Computed values

With r²SCAN, we obtain for Ru4Cu3Al3 (space group Cm) (+1.6% biaxial strain in (001), no Poisson relaxation) a mean nearest-neighbour distance of 2.578 Å, a minimum first-shell distance around Ru of 2.579 Å and a longest Ru–neighbour distance in the first coordination sphere of 2.936 Å.
With LDA, we obtain for Mn2CuPb (space group F-43m) a N(E) within ~0.2 eV of EF of 0.590 states/eV per atom, a mean magnitude of the group velocity on the Fermi surface of 2.845 10⁵ m/s, a spin polarization near the Fermi level of 30.72 % and a max. atomic spin moment ms of 3.293 Bohr magnetons.
With HSE06, we obtain for ScPdNS (space group P4/mmm) (remark: doubtful: it includes the strain energy of another functional's geometry) an enthalpy of formation of -0.84 eV/atom.
Calculations on CaVAsO6 (space group P312) with HSE06 yield an enthalpy of formation of -2.21 eV/atom.
Calculations on NiAgCuAl (space group Pmmm) with EAM (force field) (remark: doubtful: it relaxed to a cell whose proportions differ from the given one's by over 8%) yield a min. optical phonon freq. at Γ (imag. as negative) of 115.7 cm-1.
With LDA, we obtain for CdLaPd2 (space group R-3m) a reflectivity at 589 nm of 43.49 %, a real part of the complex refractive index at 589 nm of 2.219, an extinction coefficient at 589 nm of 2.312, a real part of the complex refractive index at 193 nm of 1.003 and an extinction coefficient at 193 nm of 1.742.
With PBEsol, we obtain for Zr3As4 (space group I-43d) a V/N of 18.9 Å³/atom.
With r²SCAN, we obtain for Ag12In3Bi (space group Im-3m) a density of 10.13 g/cm^3, a mean nearest-neighbour distance of 2.946 Å, an a of 8.460 Å and a mean Bi-site bond distance (CN = 12) of 3.043 Å.